formula; case; theory; result
gaseous As(SiH3)⁺; doublet, rearranged, cation of: (silyl)arsenic; ωB97X-D3(BJ); "Hirshfeld charge on the As atom 0.36 e; Hirshfeld spin population on the As atom 0.86"
gaseous AsHF2; name: difluoroarsine; ωB97X-D3(BJ); "Hirshfeld charge on the As atom 0.43 e; Hirshfeld charge on the H atom -0.02 e; Hirshfeld charge on each F atom -0.20 e"